DFT-r2SCAN run on LiCdPaS₄ in No. 74 finished: mean Bader basin volume (Li) = 4.1 Å³, mean Bader basin volume (Cd) = 16.8 Å³, mean Bader basin volume (Pa) = 18.7 Å³, mean Bader basin volume (S) = 31.8 Å³